Calculated properties

r2SCAN+D3(BJ) predicts that TeSe2 (C2) has a V/N of 29 A^3/atom.